Within ωB97M-V/SMD//B3LYP-D4 with no outer waters, aqueous [Pb(OH)(H2O)4]⁺ (roughly square pyramidal, singlet) is found to have a HOMO energy level (E_HOMO) of -9.929 eV, an energy of the lowest unoccupied molecular orbital (which may be diffuse) of 0.627 eV, a continuum-model energy of solvation of -347.3 kJ mol⁻¹ and a magnitude of the dipole moment with the center of mass as origin of 5.29 D.
Within r2SCAN, a Zn atom (bonded to 4 O; 3.97 Å from the defect) at interstitial H (charge -1; as H on metal; nearest metals In at 1.9 Å, In at 2.0 Å, In at 2.7 Å, Zn at 2.9 Å and In at 3.2 Å) in amorphous mixed oxide of indium, gallium and zinc in the atomic proportions 3:1:1 (remark: such values missed their lab check; a learned potential made the glass; usually not the lowest form at this charge; includes a lasting rearrangement of the glass) is found to have a nuclear quadrupole coupling constant C_Q of ⁶⁷Zn of 18.2 MHz and a quadrupole asymmetry parameter η of 0.51.